First-principles data

## Ag2SnSe3 (Cmc21), -1.5% biaxial strain in the (001) plane
PBEsol results
strain energy per atom: 2.767 meV per atom
⟨σ∥⟩ (tension positive): -1.062 GPa

## α-Y2Si2O7 (P-1), +1% uniaxial strain along [001]
PET-OMAD-S (machine-learned potential) results
strain energy per atom: 0.505 meV per atom
tension-positive uniaxial stress: 1.371 GPa

## cubic Laves phase YCo2, (111)-plane biaxial strain: +1.6%, cell clamped out of plane
MACE-MPA-0 (machine-learned potential) results
strain energy per atom: 5.890 meV per atom
⟨σ∥⟩ (tension positive): 3.715 GPa

## 413 MAX phase Ti4AlN3, (0001) plane strained biaxially by +2.4%
GFN1-xTB (tight binding) results
strain energy per atom: 12.84 meV per atom
⟨σ∥⟩ (tension positive): 7.873 GPa

## Co7Pt (Fm-3m, #225), (001) plane strained biaxially by +3%
EAM (force field) results
strain energy per atom: 6.323 meV per atom
⟨σ∥⟩ (tension positive): 2.563 GPa

## CuGaSi2O6 (R3, #146), (0001) plane strained biaxially by -2%
SevenNet-l3i5 (machine-learned potential) results
strain energy per atom: 10.91 meV per atom
⟨σ∥⟩ (tension positive): -9.761 GPa

## Y4Ir3Au (P4/mmm, #123), uniaxial strain ∥ [100]: +2%
PBEsol results
strain energy per atom: 1.351 meV per atom
tension-positive uniaxial stress: 0.815 GPa

## NiAuSn8 (C222, #21), (001)-plane biaxial strain: -3%, cell clamped out of plane
PBEsol results
remark: doubtful
strain energy per atom: 24.15 meV per atom

## MnCo2InN (P4/mmm, #123), uniaxial strain ∥ [001]: +1.6%
PBEsol results
strain energy per atom: 1.168 meV per atom
tension-positive uniaxial stress: 2.936 GPa

## NaAuO2 (Cmcm, #63), uniaxial strain ∥ [010]: +2%
PBEsol results
strain energy per atom: 1.714 meV per atom
tension-positive uniaxial stress: 1.944 GPa

## Ba3Sr5Mg (Imm2, #44), (010) plane strained biaxially by +1.5%
PET-OMat-S (machine-learned potential) results
strain energy per atom: 1.213 meV per atom
⟨σ∥⟩ (tension positive): 0.219 GPa

## Mg2ZnO3 (I4/mmm, #139), (100) plane strained biaxially by -1%
PBEsol results
strain energy per atom: 2.356 meV per atom
⟨σ∥⟩ (tension positive): -3.729 GPa

## Ge2N2O (Cmc21, #36), uniaxial ε_[010] = +2%, ε⊥ = 0
LDA results
strain energy per atom: 2.818 meV per atom
tension-positive uniaxial stress: 3.506 GPa

## CuGaTi2O6 (R3), -3.6% biaxial strain in the (10-10) plane, other dimensions held
PBEsol results
strain energy per atom: 39.63 meV per atom
⟨σ∥⟩ (tension positive): -18.48 GPa

## ordered Sn0.625Ge0.375O (P4mm, #99), (001) plane strained biaxially by +1.5%
r2SCAN+rVV10 results
strain energy per atom: 4.273 meV per atom
⟨σ∥⟩ (tension positive): 3.003 GPa

## Ba2TlPCl2 (P-6m2, #187), (0001) plane strained biaxially by +1.5%
MS2 results
strain energy per atom: 2.452 meV per atom
⟨σ∥⟩ (tension positive): 0.850 GPa

## Ca3SiO (Pnma, #62), (010)-plane biaxial strain: +1%, cell clamped out of plane
N12 results
remark: doubtful
strain energy per atom: 1.655 meV per atom
⟨σ∥⟩ (tension positive): 1.606 GPa

## In2AlAsSb2 (F222, #22), uniaxial ε_[001] = +3%, ε⊥ = 0
MACE-MPA-0 (machine-learned potential) results
strain energy per atom: 5.554 meV per atom
tension-positive uniaxial stress: 2.250 GPa

## RbLiCuAs (P21/m), +3% biaxial strain in the (001) plane, other dimensions held
SevenNet-l3i5 (machine-learned potential) results
strain energy per atom: 7.189 meV per atom
⟨σ∥⟩ (tension positive): 1.378 GPa

## Cu3Ag3In2 (R-3m), +1.5% biaxial strain in the (10-10) plane
PET-OMat-S (machine-learned potential) results
strain energy per atom: 2.409 meV per atom
⟨σ∥⟩ (tension positive): 1.535 GPa

## cubic WO3, +1.5% shear deformation between [110] and [001]
PET-OMat-S (machine-learned potential) results
strain energy per atom: 0.692 meV per atom
σ_shear: 1.027 GPa

## Pd3Si4 (C2/m), +2% biaxial strain in the (001) plane
PBEsol results
remark: doubtful
strain energy per atom: 6.417 meV per atom

## ferroelectric LiNbO3, +6.75% shear deformation between [0001] and [11-20]
PET-MAD-S 1.6 (machine-learned potential) results
strain energy per atom: 8.470 meV per atom
σ_shear: 4.016 GPa

## ordered Mg0.5Zn0.5S0.5Se0.5 (R3m, #160), (10-10) plane strained biaxially by +2%
SCAN results
strain energy per atom: 5.279 meV per atom
⟨σ∥⟩ (tension positive): 1.996 GPa